Computed values

According to r2SCAN+rVV10, TcTe7S4O27Cl (space group P1) has a calculated density of 4.38 g/cc, a ΔE vs. competing phases of 53 meV atom⁻¹ and an atomisation energy per atom of 4.10 eV/atom.

According to r²SCAN, AgZnSiO₂(BO₃) (space group #82) has a V/N of 15.0 Å³/atom.

According to r²SCAN, CuAl₃PN₅ (space group #20) has a formation energy per atom of -1.11 eV/atom.

At the HSE06 with spin-orbit coupling where it matters, at 300 K level, ZnScAlO4 (space group P2/m) shows a m*_DOS,e (HSE06) of 0.43 m_0.

According to r²SCAN, a neutral missing oxygen atom (Va_O) in MgAl₂V₃O₈ (space group #166) has a vacancy-induced change in total magnetic moment of 0.00 Bohr magnetons.

According to r²SCAN, Lu₂Be₂SiO₇ (space group #113) has an ion-clamped dielectric constant (r²SCAN) of 3.43.

According to r2SCAN+U, infinite-layer BaFeO₂ has a formation energy per atom of -2.21 eV/atom.

According to HSE06, BaZnO₂ (space group #152) has a theoretical minimum direct energy gap of 3.95 eV and a theoretical band gap with SOC of 3.93 eV.

According to r2SCAN+rVV10, a neutral missing cadmium atom (V_Cd) in ordered Cd₁.₅Zn₃.₅Cl₈ (space group #11) (Cd-rich chemical potentials) has a ΔEf of 0.57 eV.

According to r²SCAN, Ni₃Rh₃GeAs₃ (space group #187) has a magnetic moment of 0.00 Bohr magnetons per atom.

At the r2SCAN+rVV10 level, PdTeS (space group P3m1) shows a calculated density of 7.22 g/cc, a ΔE vs. competing phases of 53 meV atom⁻¹, an atomisation energy per atom of 3.61 eV/atom and a total density of states (TDOS) at EF of 0.38 per eV per atom.

According to r²SCAN, NiSn (space group #198) (non-spin-polarized) has a formation energy per atom of 0.05 eV/atom. As measured, NiSn (phase not stated) has a formation enthalpy of -62.7 kJ/mol (298 K).